DFT results

YTaO4 [P21, #4], biaxially strained by +2.4% in the (001) plane; GLLB-SC (remark: doubtful); electron effective mass: 1.63 m₀
Se5S [P1], +1% uniaxial strain along [001]; r2SCAN+D3(BJ); electron effective mass: 0.28 m₀